| Formula | Symmetry | Method | Mean density of states in a window of roughly ±0.4 eV centred on EF [states/eV per atom] |
|---|---|---|---|
| Ta3CN2 | P-3m1 | GGA-PBE | 0.376 |